Simulation summary

Compound  System  Theory  Remark  Ir 4f7/2 BE (vs. E<sub>F</sub>, one-point calibration to experiment) [eV]  Ir 4f7/2 core-level shift with respect to the substrate line [eV]
uncovered (111) face of iridium  surface Ir atom (bonded to 9 Ir, and to 2 C of the adsorbate; 0.2 Å above the adsorbate-free surface's top heavy atom; one of 2 alike) beside the adsorbed product of the step RuCp2 → Ru(C5H5)* + C5H5*, adsorbate coverage of 0.98 per nm²  PBEsol ΔSCF on r2SCAN+rVV10 geometries  its lab check passed, but had no case like this; the product may have lower forms  60.65  -0.16